First-principles data

[r2SCAN] BW2 (I4/mcm), (103) surface plane: work function φ = 4.67 eV
[r2SCAN] Sc2Si3 (Fdd2), (120) surface plane: work function φ = 4.10 eV
[r2SCAN] BaLaO4Pd2 (P4/mmm), (102) surface plane: work function φ = 3.94 eV
[r2SCAN] Pd3V (P63/mmc), (10-10) surface plane: work function φ = 4.71 eV
[r2SCAN] Ag8Ba (Cmcm), (010) surface plane: work function φ = 3.43 eV
[r2SCAN] GaHoPd (Pnma), (201) surface plane: work function φ = 3.65 eV
[r2SCAN] Ga2LiPd (Fm-3m), (111) surface plane: work function φ = 3.46 eV
[r2SCAN] Li4Sb3Si (Im-3m), (110) surface plane: work function φ = 3.74 eV
[r2SCAN] Ge2Sc (Cmcm), (131) surface plane: work function φ = 4.05 eV
[r2SCAN] KMnTe2 (I-4m2), (114) surface plane: work function φ = 4.44 eV
[r2SCAN] TiMo2 (P-3m1), (10-12) surface: work function φ = 3.80 eV
[r2SCAN] BBeTa (C2/m), (310) surface plane: work function φ = 4.76 eV
[r2SCAN] Ge2Ir2La4Sn3 (C2/m), (100) surface plane: work function φ = 3.46 eV
[r2SCAN] Si2Zr (P42/nmc), (100) surface plane: work function φ = 4.41 eV; vs observed: Si2Zr (Cmcm): work function = 3.95 eV
[r2SCAN] B4CaMn (Pbam), (121) surface plane: work function φ = 3.39 eV
[r2SCAN] Ba3NaO2 (Pmmn), (001) surface plane: work function φ = 2.27 eV